| Compound | Space group | System | Theory | Ionization potential [eV] |
|---|---|---|---|---|
| O7 Pb1 Ti3 | P2₁/m, monoclinic | (001) slab | r2SCAN | 5.74 |
| LiScO₂ (lithium scandate) | Pnma, orthorhombic | (101) slab | r²SCAN+rVV10 | 4.82 |
| WMoTe4 | Pmma | (100) surface | r2SCAN | 4.93 |
| F2 S1 Sr2 | P3̄m1, trigonal | (011̄1) slab | r2SCAN | 4.79 |
| Pd1 S1 Se1 | P2₁2₁2₁, orthorhombic | (001) slab | r²SCAN+rVV10 | 5.05 |
| Bi2 Na1 Nb1 O6 | Pa3̄, cubic | (100) slab | r²SCAN+U | 6.32 |
| Mg1 O3 Zn2 | Immm, orthorhombic | (130) slab | r2SCAN | 5.09 |
| As1 In3 Te3 | Cm, monoclinic | (010) slab | r²SCAN+rVV10 | 5.07 |
| Pb1 Sc3 Te6 | R3̄, rhombohedral | (101̄4) slab | r2SCAN | 5.21 |
| O12 Th1 V4 | Pbcn, orthorhombic | (101) slab | r2SCAN | 8.48 |
| Sr3Ge2O7 | I4/mmm | (001) surface | r2SCAN | 3.79 |
| MoTe3O9 | R-3 | (0001) surface | r²SCAN+rVV10 | 6.58 |